Simulation summary

At the r²SCAN level, Sr3CaNb2O9 (P2_1/c, monoclinic) shows a computed direct band gap of 3.70 eV.

At the HSE level, AcGeSbO6 (P-31c) shows a computed direct band gap of 5.36 eV, a computed SOC-corrected band gap of 5.13 eV and a computed smallest direct gap including spin–orbit coupling (SOC) of 5.24 eV.

According to HSE, C8H10MnN4O6 (P2_1/c, monoclinic) has a computed direct band gap of 4.15 eV.

At the r2SCAN+U+rVV10 level, AcFe2Cl8 (P-1) shows a computed direct band gap of 1.53 eV and a computed SOC-corrected band gap of 0.94 eV.